## Sr2Pd3InGa4 in #115
r2SCAN results
CIE L*: 83
a* coordinate in CIELAB color space: -1
yellowness (b*): 6
colour coordinate C* (CIELAB): 6

## Sc3Fe7B2 in R-3m
r2SCAN results
saturation magnetisation μ_0M_s: 0.97 T
spin polarization ratio at the Fermi level: -4 %